Calculated properties

Q: What does r²SCAN give for an In atom (neighbours O at 2.05, 2.05, 2.13, 2.33 and 2.34 Å; nearest metal Zn at 2.91 Å; 7.47 Å from the defect) at an O vacancy holding one H (charge 0; as H on metal; the missing O was bonded to 1 In, 1 Ga and 1 Zn; nearest metals Zn at 1.4 Å, Ga at 2.0 Å, In at 3.0 Å, In at 3.2 Å and Ga at 3.3 Å) in amorphous InGaZnO<sub>4</sub> generated with a cooling rate of 270 K/ps (remark: a learned potential made the glass; it may ionize in a larger cell; this form is never the stable one in HSE06)?
A: The atomic s spin population ρ<sub>s</sub> in the PAW sphere is 0.004 electrons, the p-orbital spin population in the atom's PAW sphere is 0.001 electrons and the d component of the site-projected spin magnetisation (PAW sphere) is 0.000 electrons.